{"formula": "Ag₁₃Sb₁₂O₃₇", "sg": "R3", "case": "element: Ag, temperature: 600, vacancies: 0", "xc": "PET-OMat corrected by r2SCAN, by classical dynamics", "log₁₀ of the 600 K Ag self-diffusivity D* (defect-free lattice, may be an upper limit) [log₁₀ of cm²/s]": -5.30, "Ea for Ag diffusion (perfect lattice, DFT-corrected MLIP-MD) [eV]": 0.12}
{"formula": "defect pyrochlore AgSbO₃", "case": "element: Ag, temperature: 600, vacancies: 0", "xc": "PET-MAD corrected by r2SCAN, by classical dynamics", "remark": "an upper limit", "log₁₀ of the 600 K Ag self-diffusivity D* (defect-free lattice, may be an upper limit) [log₁₀ of cm²/s]": -8.00, "log₁₀ σ_Ag (ionic, 600 K, perfect crystal, MD with DFT-corrected potential, value or upper limit) [S/cm]": -3.35}
{"formula": "Ag₂SO₂", "sg": "P2₁3", "case": "element: Ag, temperature: 600, vacancies: 0", "xc": "PET-MAD corrected by r2SCAN, by classical dynamics", "remark": "from simulated cells that differ widely", "log₁₀ of the 600 K Ag self-diffusivity D* (defect-free lattice, may be an upper limit) [log₁₀ of cm²/s]": -6.13, "log₁₀ σ_Ag (ionic, 600 K, perfect crystal, MD with DFT-corrected potential, value or upper limit) [S/cm]": -1.08}
{"formula": "Ag₅AlS₄", "sg": "I4̄", "case": "element: Ag, temperature: 600, vacancies: 0", "xc": "PET-MAD corrected by r2SCAN, by classical dynamics", "log₁₀ of the 600 K Ag self-diffusivity D* (defect-free lattice, may be an upper limit) [log₁₀ of cm²/s]": -7.04, "log₁₀ σ_Ag (ionic, 600 K, perfect crystal, MD with DFT-corrected potential, value or upper limit) [S/cm]": -1.98}